- ordered In0.125Ga0.875N (Cm, #8): r²SCAN V_zz(In) 1.51 ×10²¹ V/m², EFG asymmetry parameter η at the In site 0.34, magnitude of e²qQ/h at the In site 28.1 MHz, highest zero-field quadrupole resonance frequency of the In nuclei 4.64 MHz